r2SCAN meta-GGA run on wurtzite-stannite Cu2CdGeS4, elements: Cu and Ge finished: energy cost of the most favourable interchange of one copper atom and one germanium atom = 2.57 eV